Formula; Symmetry; Functional; ΔHf [eV atom⁻¹]; experiment
TiSe (titanium(II) selenide); Pnma, #62; SevenNet-0 (machine-learned potential); -1.13; TiSe (phase not stated): formation enthalpy -222 kJ/mol, or -1.15 eV/atom (298.15 K, provisional value, uncertainty 42 kJ/mol, phase homogeneity range uncertain, calorimetry)